Simulation summary

According to PET-OMAD-S (machine-learned potential), tetragonal Ag1 Ca2 Ga4 Pd3 (P$\bar{4}$m2) (under biaxial strain of -1% in the (001) plane) has a mean atomic volume of 18.7 Å³/atom.

At the rev-vdW-DF2 level, monoclinic Mo1 S4 Se2 Sn2 (C2/m) (under biaxial strain of +2% in the (001) plane) shows a mean atomic volume of 22.8 Å³/atom.